Calculated properties

HSE06 run on diamond-cubic Ge in Fd-3m, As on Ge's site next to a vacancy of Ge, at the measured lattice, charge 0, spin 1/2, about Cs symmetry, nucleus: Ge with 3 Ge at 2.47 to 2.55 Å, 3.52 Å from the atom with the most spin, mean of 2 alike (remark: probably depends on the cell's size; sensitive to the k-mesh; the isotropic part lacks core polarization) finished: smallest-magnitude principal value of the ⁷³Ge hyperfine tensor = -31.7 MHz, ⁷³Ge A-tensor principal component (second largest in magnitude) = -32.6 MHz, germanium-73 hyperfine interaction along the principal axis of strongest coupling = -37.9 MHz
HSE06 run on rutile GeO2 in P42/mnm, #136, Tc_Ge defect, charge -1, spin 1, about D2h symmetry, nucleus: Ge with 6 O at 1.84 to 1.92 Å, 3.46 Å from the atom with the most spin, mean of 4 alike (remark: the isotropic part lacks core polarization) finished: smallest-magnitude principal value of the ⁷³Ge hyperfine tensor = -4.86 MHz, ⁷³Ge A-tensor principal component (second largest in magnitude) = -4.90 MHz, germanium-73 hyperfine interaction along the principal axis of strongest coupling = -5.45 MHz